We ran rev-vdW-DF2 on the reaction W(cyclo[CCHCHCHCH])(Cp)* → W(Cp)* + cyclo[CCHCHCHCH]* on W(110) and found that its W-C bond length in the transition state (breaking bond) is 3.32 Å, its magnitude of the TS imaginary frequency with the slab atoms held fixed is 64 1/cm, its net adsorbate charge at the transition state from Bader analysis is -1.15 e and its zero-point energy correction to the forward activation energy is -0.03 eV.

We ran rev-vdW-DF2 on the reaction W(CH3)2* + H* → W(CH3)* + CH4* on Si-terminated tetragonal WSi2(112) (remark: a much lower path may exist) and found that its W-C bond length in the transition state (breaking bond) is 2.33 Å, its C-H separation at the saddle point for the nascent bond is 1.67 Å, its magnitude of the TS imaginary frequency with the slab atoms held fixed is 372 1/cm, its net adsorbate charge at the transition state from Bader analysis is -0.24 e and its zero-point energy correction to the forward activation energy is 0.00 eV.